DFT results

Compound, Symmetry, Case, Functional, Remark, Result
Ra2AsI, R-3m, "neutral I interstitial, 28-atom cell, from the pure elements", r2SCAN+D3(BJ), -, E_form -0.42 eV
monoclinic Au5 In9 Sn1, Cm, "point defect Zn_Au (site 1 of 5), sublattice concentration 1/15", HSE06, -, substitutional energy 0.86 eV
Nb3Mo, P4/mmm, "neutral Mo vacancy, 32-atom cell", r2SCAN, -, average outward movement of the atoms coordinating the defect site -0.055 Å; maximum atomic displacement in the host lattice 0.056 Å
triclinic Sc3 Te4, P-1, "point defect P_Te (4-fold site), sublattice concentration 1/20", HSE06, doubtful: it includes the strain energy of another functional's geometry, substitutional energy 0.23 eV
rhombohedral B3 V1, R-3m, -, HSE06, -, D(E) averaged from about 0.4 eV below to about 0.4 eV above E_F 0.144 states/eV per atom
monoclinic Pt1 S6 Sn2, C2/m, "point defect P_S (next to 1 Pt and 2 Sn), sublattice concentration 1/18", r2SCAN+D3(BJ), -, unit-cell edge length a 12.82 Å; lattice constant b 3.647 Å; lattice parameter c 8.301 Å; average distance from the dopant site to its 3 nearest neighbors 2.490 Å; relative change in mean atomic volume -2.150 %
tetragonal Ga1 In1 La2, P4/mmm, "(110)-oriented surface, 5.4 Å thick", PBEsol, -, surface formation energy 0.88 J/m2
orthorhombic Au1 La1 Si1 Zn2, Imm2, "(100)-oriented surface, 12.7 Å thick", HSE06, -, E_vac − E_F 3.81 eV
macedonite (lead titanate), -, "point defect Si_O (1-fold site), sublattice concentration 1/18", r2SCAN+rVV10, -, theoretical HOMO-LUMO energy gap ΔE_HL 0.436 eV
monoclinic Al2 In1 Se3, C2/m, -, PET-OMAD-S+D3(BJ) (machine-learned potential), -, formation energy from the elements -0.52 eV per atom
TaW3, Immm, -, r2SCAN, -, D(E) averaged from about 0.2 eV below to about 0.2 eV above E_F 0.349 states/eV per atom; average electron speed at the Fermi level 7.899 10⁵ m/s
monoclinic Ni3 Pd1 Pt1, C2/m, "point defect Co_Pd, sublattice concentration 1/6", r2SCAN, -, unit-cell edge length a 8.422 Å; lattice constant b 2.642 Å; lattice parameter c 11.39 Å; average distance from the dopant site to its 12 nearest neighbors 2.623 Å; relative change in mean atomic volume -1.027 %
monoclinic Mo10 W1, C2/m, "(100)-oriented surface, 4.8 Å thick", r2SCAN+SOC, -, D(E) averaged from about 0.2 eV below to about 0.2 eV above E_F 0.964 states/eV per atom
Ga2S2Te, I41md, "As substituting for S, 1 in 12", HSE12s, doubtful, total spin magnetic moment of the cell 0.000 μ_B; largest local magnetic moment (spin contribution) 0.000 μ_B
NaYTl2Cl6, R-3, "(11-20) surface, 11.3 Å film", r2SCAN, -, VBM depth below vacuum 7.10 eV
FeCoP4, P2/m, "neutral P vacancy (next to 1 Co, 2 Fe and 1 P), 24-atom cell, from the pure elements", WC, doubtful: it includes the strain energy of another functional's geometry, E_form 3.38 eV